Crystal & Symmetry & Case & Theory & Calculated band gap [eV] \\
\hline
tetragonal Ge$_3$Si & P-4m2, no. 115 & - & GFN1-xTB (tight binding) & 0.20 \\
orthorhombic InAlAsBi & Pmmn, no. 59 & on the lattice of InAlAsSb & r2SCAN-L & 0.00 \\